Calculated properties

r2SCAN+rVV10 predicts that NiSnSe4 [C2/m] has an ε″ (interband, 0.5 eV) of 8.8, an ε″ (interband, 0.75 eV) of 18, an ε″ (interband, 1 eV) of 24, an ε″ (interband, 1.25 eV) of 25, an ε″ (interband, 1.5 eV) of 24 and an ε″ (interband, 2 eV) of 16.
r2SCAN meta-GGA predicts that Hf2Co3Al [P63/mmc] (remark: metallic, and in good metals electrons carry most of the heat) has a K/G of 2.12, a longitudinal speed of sound of 4.77 km/s, a transverse sound velocity of 2.57 km/s, a mean sound velocity vm of 2.87 km/s, a Debye temperature of 356 K and a minimum lattice thermal conductivity κ_min of 0.96 W/(m K).
r2SCAN+U gives the barium manganese iron fluoride BaMnFeF7 [P21/c] an electric field gradient (EFG) Vzz at barium nuclei of -6.29 ×10²¹ V/m², an asymmetry parameter of the electric field gradient at Ba of 0.99, a modulus of the barium nuclear quadrupole coupling e²Qq/h of 35.9 MHz, a highest zero-field quadrupole resonance frequency of the Ba nuclei of 20.7 MHz, an electric field gradient (EFG) Vzz at manganese nuclei of -1.29 ×10²¹ V/m² and an asymmetry parameter of the electric field gradient at Mn of 0.77.
HSE06 hybrid DFT predicts that Rb2NaScI6 [Fm-3m] has a theoretical band gap Eg of 3.4 eV.